Calculated properties

Crystal & Symmetry & Case & Functional & Lattice parameter a [angstrom] & Lattice parameter b [angstrom] & c lattice constant [angstrom] & Average distance from the dopant atom to the nearest neighboring atom [angstrom] & Change in average atomic volume [%] \\
\hline
CaCrF$_{5}$ & C2/c, #15 & substitutional oxygen on the fluorine site ($\mathrm{O_{F}}$) (site 2 of 3), site fraction 1/20 & r2SCAN & 8.956 & 6.432 & 7.531 & 1.665 & -0.357 \\